Calculated properties

| Crystal | System | Functional | Remark | Result |
|---|---|---|---|---|
| Pd substituting for one Ni atom at a depth of 1.6 Å in Ni/Si-terminated NiSi(010) | lattice parameters b < a < c | RPBE on rescaled rev-vdW-DF2 geometries | the same calculation in rev-vdW-DF2 missed its lab check on pure metals | substitution energy ΔE_sub (Pd source: solid Pd, Ni sink: bulk ferromagnetic Ni) 0.23 eV; segregation energy ΔE_seg referenced to a like site 5.0 Å beneath the surface (negative values favour this site) 0.02 eV |
| Hf substituting for one Si atom at a depth of 5.4 Å in Sc-terminated ScSi(010) | axis convention c < a < b | rev-vdW-DF2 | this method missed its lab check on pure metals; run without spin, though it may be magnetic | formation energy of substitutional Hf on the Si site (referenced to the elemental solids) 3.73 eV |
| S in place of one Si atom in the top plane of the Mo/Si-terminated tetragonal MoSi2(110) surface | S relaxes off the site | BEEF-vdW on rescaled rev-vdW-DF2 geometries | the same calculation in rev-vdW-DF2 missed its lab check on pure metals | substitution energy of S for Si (S referenced to gas-phase H2S minus H2, Si to solid Si) -0.91 eV; segregation energy ΔE_seg referenced to a like site 4.5 Å beneath the surface (negative values favour this site) -2.30 eV |
| single Pd_Si substitution in the top atomic plane of the Si-terminated (021) surface of C49-TiSi2 | lattice parameters a < c < b | RPBE on rescaled rev-vdW-DF2 geometries | the same calculation in rev-vdW-DF2 missed its lab check on pure metals; the real surface would probably be partly covered by its own adatoms; metastable, as the impurity lies lower away from the site | formation energy of substitutional Pd on the Si site (referenced to the elemental solids) -0.32 eV; segregation energy ΔE_seg referenced to a like site 5.4 Å beneath the surface (negative values favour this site) -0.84 eV |
| Zr substituting for one Pt atom at a depth of 2.3 Å in Pt(111) | - | r2SCAN+rVV10 on rescaled rev-vdW-DF2 geometries | the same calculation in rev-vdW-DF2 missed its lab check on pure metals | formation energy of substitutional Zr on the Pt site (referenced to the elemental solids) -5.16 eV; segregation energy ΔE_seg referenced to a like site 4.6 Å beneath the surface (negative values favour this site) -0.50 eV |
| indium replacing one tantalum atom 3.7 Å below the nitrogen-terminated (10-11) face of ε-phase TaN | - | RPBE on rescaled rev-vdW-DF2 geometries | the same calculation in rev-vdW-DF2 missed its lab check on pure metals; metastable, as a structure with a displaced host atom lies lower | substitutional impurity formation energy (μ_In set by gaseous InH3 minus 3/2 H2, μ_Ta by bulk solid Ta) 3.32 eV |
| V on W's site in amorphous W64B20N16 | mean over sites | DFT (r2SCAN) | not checked against measurements; a learned potential made the glass | energy of substitution with V and W chemical potentials taken from the bulk elements -0.97 eV |